First-principles data

We ran r2SCAN with semicore states on an O atom (bonded to 2 In and 1 Ga at 1.83 to 2.16 Å) in reduced-density amorphous InGaZnO4 (ρ = 5.53 g cm⁻³) (defect-free quenched configuration #3) (remark: such values missed their lab check; a learned potential made the glass) and found that its quadrupole coupling C_Q of ¹⁷O is 5.69 MHz.
We ran transition-state theory on r2SCAN+rVV10 on tricarbonyl(1,3-cyclohexadiene)ruthenium adsorbed on a full inhibitor layer of bis(dimethylamino)dimethylsilane (bound by SiMe2(NMe2)2 + H* → SiC4H12N* + C2H7N; 0.7 per nm²) on methylated amorphous SiO2 (a model of SiOCH), with 2.8 Si-CH3 and 1.4 OH per nm² (1.45 nm² cell) (remark: not checked against measurements; one patch of a glass that a learned potential made; the slab may have a lower form; with estimated vibrations) and found that its log10 of the rate constant of molecular desorption in s⁻¹ (150 °C) is 11.9.